DFT results

zinc-blende magnesium telluride, -3% strain applied along the [111] axis; revPBE0; onset of strong absorption (10 per μm) 4.945 eV; reflectance at 589 nm 14.73 %; refractive index at 589 nm 2.245; extinction coefficient at 589 nm 0.000; refractive index at 193 nm 2.259; extinction coefficient at 193 nm 2.586
chalcopyrite magnesium silicon phosphide (I-42d), +1% strain applied along the [100] axis; PBEsol+D3(BJ); onset of strong absorption (10 per μm) 2.659 eV; reflectance at 589 nm 32.57 %; refractive index at 589 nm 3.658; extinction coefficient at 589 nm 0.042; refractive index at 193 nm 1.485; extinction coefficient at 193 nm 2.606
double perovskite Ba2ZnMoO6; HSE; onset of strong absorption (10 per μm) 4.173 eV; reflectance at 589 nm 14.58 %; refractive index at 589 nm 2.235; extinction coefficient at 589 nm 0.000; refractive index at 193 nm 1.325; extinction coefficient at 193 nm 0.605
orthorhombic magnesium silicon nitride (Pna21), external pressure of 2 GPa; r²SCAN; onset of strong absorption (10 per μm) 6.075 eV; reflectance at 589 nm 11.69 %; refractive index at 589 nm 2.039; extinction coefficient at 589 nm 0.000; refractive index at 193 nm 2.935; extinction coefficient at 193 nm 0.526
SrGe3Te4 (Pm); GW (G0W0 from r2SCAN); onset of strong absorption (10 per μm) 1.333 eV; reflectance at 589 nm 48.58 %; refractive index at 589 nm 4.484; extinction coefficient at 589 nm 2.192; refractive index at 193 nm 1.216; extinction coefficient at 193 nm 2.052
TlAlPo2 (I4/mcm), +4.5% biaxial strain in the (001) plane, other dimensions held; GGA-PBEsol; onset of strong absorption (10 per μm) 1.364 eV; reflectance at 589 nm 48.00 %; refractive index at 589 nm 4.842; extinction coefficient at 589 nm 1.766; refractive index at 193 nm 0.926; extinction coefficient at 193 nm 2.029
Rb2CdGeSe4 (I-4), in the unit cell of K2CdGeSe4; evGW0@r2SCAN; onset of strong absorption (10 per μm) 3.966 eV; reflectance at 589 nm 14.65 %; refractive index at 589 nm 2.241; extinction coefficient at 589 nm 0.000; refractive index at 193 nm 2.217; extinction coefficient at 193 nm 1.345
ilmenite-type ZnSnO3 (R-3), +0.75% shear strain between [11-20] and [0001]; r²SCAN; onset of strong absorption (10 per μm) 3.788 eV; reflectance at 589 nm 12.75 %; refractive index at 589 nm 2.111; extinction coefficient at 589 nm 0.001; refractive index at 193 nm 2.141; extinction coefficient at 193 nm 0.692
pyrite-type titanium dioxide; GW (G0W0 from PBEsol); onset of strong absorption (10 per μm) 3.516 eV; reflectance at 589 nm 23.50 %; refractive index at 589 nm 2.882; extinction coefficient at 589 nm 0.000; refractive index at 193 nm 2.094; extinction coefficient at 193 nm 1.175; vs measured: TiO2 (phase not stated): refractive index 2.9 (at 488 nm, 298 K)
Ca3Ga2O6 (calcium gallium oxide) (I4/mmm), +2% strain applied along the [100] axis; r²SCAN; onset of strong absorption (10 per μm) 4.983 eV; reflectance at 589 nm 10.78 %; refractive index at 589 nm 1.978; extinction coefficient at 589 nm 0.000; refractive index at 193 nm 2.379; extinction coefficient at 193 nm 0.513
Cd2MgSSe2 (P-3m1); WC; onset of strong absorption (10 per μm) 2.409 eV; reflectance at 589 nm 32.16 %; refractive index at 589 nm 3.606; extinction coefficient at 589 nm 0.211; refractive index at 193 nm 1.638; extinction coefficient at 193 nm 1.884
Al2SbP (I-42d), external pressure of 1 GPa; r²SCAN; onset of strong absorption (10 per μm) 2.672 eV; reflectance at 589 nm 30.43 %; refractive index at 589 nm 3.450; extinction coefficient at 589 nm 0.185; refractive index at 193 nm 1.300; extinction coefficient at 193 nm 2.540
ScGaN2 (P-3m1); r²SCAN; onset of strong absorption (10 per μm) 2.418 eV; reflectance at 589 nm 28.35 %; refractive index at 589 nm 3.253; extinction coefficient at 589 nm 0.273; refractive index at 193 nm 2.700; extinction coefficient at 193 nm 1.844
MnPt3O8 (manganese platinum oxide) (R-3m); r2SCAN+rVV10; onset of strong absorption (10 per μm) 2.341 eV; reflectance at 589 nm 28.95 %; refractive index at 589 nm 3.296; extinction coefficient at 589 nm 0.316; refractive index at 193 nm 1.581; extinction coefficient at 193 nm 1.630
Yb4Bi2O (ytterbium bismuth oxide) (I4/mmm); PBE0; onset of strong absorption (10 per μm) 2.521 eV; reflectance at 589 nm 28.14 %; refractive index at 589 nm 3.259; extinction coefficient at 589 nm 0.017; refractive index at 193 nm 1.743; extinction coefficient at 193 nm 1.857
AgH4WNS4 (I-4); DD-RSH-CAM; onset of strong absorption (10 per μm) 3.386 eV; reflectance at 589 nm 17.89 %; refractive index at 589 nm 2.466; extinction coefficient at 589 nm 0.000; refractive index at 193 nm 2.162; extinction coefficient at 193 nm 0.867
Na5InF8 (R-3m), started as R-3m; r²SCAN; onset of strong absorption (10 per μm) 7.405 eV; reflectance at 589 nm 2.056 %; refractive index at 589 nm 1.335; extinction coefficient at 589 nm 0.000; refractive index at 193 nm 1.466; extinction coefficient at 193 nm 0.068
LiNbCoAl intermetallic (F-43m); r²SCAN; onset of strong absorption (10 per μm) 1.426 eV; reflectance at 589 nm 68.39 %; refractive index at 589 nm 6.834; extinction coefficient at 589 nm 5.011; refractive index at 193 nm 2.096; extinction coefficient at 193 nm 1.995
BaSrO4 (C2/m), at 12 GPa; GW (G0W0 from HSE06); onset of strong absorption (10 per μm) 8.877 eV; reflectance at 589 nm 8.865 %; refractive index at 589 nm 1.848; extinction coefficient at 589 nm 0.000; refractive index at 193 nm 2.109; extinction coefficient at 193 nm 0.047
Ruddlesden-Popper Ba2ZrO4 (I4/mmm), +1% uniaxial strain along [001]; OFR2; onset of strong absorption (10 per μm) 4.235 eV; reflectance at 589 nm 14.45 %; refractive index at 589 nm 2.226; extinction coefficient at 589 nm 0.000; refractive index at 193 nm 2.170; extinction coefficient at 193 nm 1.116
Sc3SbSe2Te4 (Pm); Hartree-Fock; onset of strong absorption (10 per μm) 6.467 eV; reflectance at 589 nm 16.89 %; refractive index at 589 nm 2.396; refractive index at 193 nm 3.414; extinction coefficient at 193 nm 0.078
SnGe3SSe3 (I4mm); r²SCAN; onset of strong absorption (10 per μm) 0.949 eV; reflectance at 589 nm 60.34 %; refractive index at 589 nm 5.210; extinction coefficient at 589 nm 3.739; refractive index at 193 nm 1.177; extinction coefficient at 193 nm 1.928
MoSe2 (P-6m2); r2SCAN+D3(BJ); onset of strong absorption (10 per μm) 1.738 eV; reflectance at 589 nm 40.09 %; refractive index at 589 nm 4.366; extinction coefficient at 589 nm 0.599; refractive index at 193 nm 1.374; extinction coefficient at 193 nm 2.413; vs measured: MoSe2 (2H, P63/mmc): refractive index 4.83 (at 750 nm, Kramers-Kronig reflectivity)
copper aluminum disulfide (CuAlS2) (P63/mmc); M06-2X; onset of strong absorption (10 per μm) 5.583 eV; reflectance at 589 nm 14.12 %; refractive index at 589 nm 2.204; extinction coefficient at 589 nm 0.000; refractive index at 193 nm 3.017; extinction coefficient at 193 nm 0.630; vs measured: CuAlS2 (chalcopyrite, I-42d): refractive index 2.4